crystal; space group; case; functional; remark; result
NbRh5; Cmmm; -; DFT-PBEsol; without LO-TO splitting; highest-frequency Γ mode without LO–TO splitting 253 cm-1
Ag4LaBa3(110) surface; P4/mmm; 11.1 Å thick layer; optB88-vdW; -; workfunction 1.49 eV